Simulation summary

Calculations on Ag4SeF2 [P2/m] with DFT-r2SCAN yield a shortest distance from Ag to another atom of 2.319 Å.
With DFT-r2SCAN, we obtain for AlAgY [C2/m] a shortest distance from Ag to another atom of 2.621 Å.
With DFT-PBEsol, we obtain for ZnAg2Sm [C2/c] a shortest distance from Ag to another atom of 2.628 Å.